Simulation summary

Within PET-MAD-S 1.6 (machine-learned potential), a two-dimensional structure of Sc₂Se₂Te (-1.5% biaxial strain in its plane) is found to have an E_strained − E_unstrained of 3.957 meV/atom and a mean normal membrane stress (tension positive) of -1.636 N/m.
Within r2SCAN meta-GGA, hexagonal WMo₃N₄ (space group P6₃mc, no. 186) (+2% biaxial strain in the (0001) plane) (remark: doubtful) is found to have an E_strained − E_unstrained of 14.30 meV/atom.